Simulation summary

Crystal, Symmetry, Method, Calculated E_gap [eV]
orthorhombic W3TeSe5, Cmc2_1, HSE06 hybrid DFT, 1.36